DFT results

[PBEsol] Al3 Ga1 Sb4 (P-43m, cubic), +2% biaxial strain parallel to (001), zero out-of-plane strain: strain energy per atom = 8.448 meV/atom, average in-plane stress (tensile positive) = 2.201 GPa